Calculated properties

TiPtO4 (P2/m)
functional: rev-vdW-DF2
shortest Pt nearest-neighbor distance: 2.003 angstrom

HfO4Pt (C2/m)
functional: HSE06+D3
shortest Pt nearest-neighbor distance: 2.029 angstrom